Computed values

CrVO4-type InPO4 [Cmcm]; r2SCAN+rVV10; crystallographic density D_x 4.85 g/cc; formation energy ΔE_cp relative to the most competing phases -69 meV/atom; cohesive energy per atom 5.23 eV/atom; vs experiment: density = 4.9 g/cm³ (orthorhombic, 298 K)
Rh3Sn2Ge [P-62m]; DFT (r2SCAN); crystallographic density D_x 9.16 g/cc; formation energy ΔE_cp relative to the most competing phases 77 meV/atom; cohesive energy per atom 4.91 eV/atom; Fermi-level density of states 0.26 per eV per atom
inverse perovskite Nd3PbN; r2SCAN+rVV10; crystallographic density D_x 8.65 g/cc; formation energy ΔE_cp relative to the most competing phases -23 meV/atom; Fermi-level density of states 0.59 per eV per atom
CaCu [P63/mmc]; r2SCAN+rVV10; crystallographic density D_x 3.29 g/cc; formation energy ΔE_cp relative to the most competing phases 13 meV/atom; cohesive energy per atom 3.24 eV/atom; Fermi-level density of states 0.50 per eV per atom; vs experiment: CaCu (α, Pnma): density = 3.52 g/cm³ (X-ray diffraction)
ordered Hf0.25Ti0.75Os [Im-3m]; DFT (r2SCAN); crystallographic density D_x 14.72 g/cc; formation energy ΔE_cp relative to the most competing phases 40 meV/atom; cohesive energy per atom 7.37 eV/atom; Fermi-level density of states 0.16 per eV per atom
CsZnAs [C2/m]; r2SCAN+rVV10; crystallographic density D_x 4.73 g/cc; formation energy ΔE_cp relative to the most competing phases 21 meV/atom; cohesive energy per atom 2.40 eV/atom
elpasolite Cs2NaLaF6 [Fm-3m]; DFT (r2SCAN); crystallographic density D_x 4.54 g/cc; formation energy ΔE_cp relative to the most competing phases 21 meV/atom; cohesive energy per atom 4.70 eV/atom
LaAc3Ni2Pd2 [Pmm2]; DFT (r2SCAN); crystallographic density D_x 9.09 g/cc; cohesive energy per atom 4.51 eV/atom; Fermi-level density of states 0.70 per eV per atom